| Compound | Symmetry | Method | Elastic stiffness constant C44 [GPa] | Poisson's ratio from the Hill-averaged bulk and shear moduli | Polycrystalline longitudinal elastic wave velocity vl [km/s] | Transverse acoustic velocity vT in polycrystalline form [km/s] | θD from elastic constants [K] |
|---|---|---|---|---|---|---|---|
| BeZn3S3Se | R3m | SevenNet-l3i5 (machine-learned potential) | 26.45 | 0.317 | 5.248 | 2.718 | 335.9 |